Computed values

La2MgPd2 in P4/mbm, (301) surface by r²SCAN => E_vac − EF 2.94 eV
Mn6Fe7 in R-3m, (01-12) surface by r²SCAN => E_vac − EF 4.18 eV
Mg2MnGa3(110) in Cmcm, #63 by r²SCAN => E_vac − EF 3.92 eV
Ba3InN(111) in Pm-3m, #221 by r²SCAN => E_vac − EF 2.44 eV